Calculated properties

## BaPd5 (P6/mmm), (30-31) surface
r²SCAN results
WF: 3.8 eV